{"compound": "Pb2ZrTiO6", "space_group": "R3m, No. 160", "system": "aluminum atom occupying a titanium lattice site", "method": "r2SCAN meta-GGA", "Bader charge of the Al atom (defect charge -1) [e]": 2.60}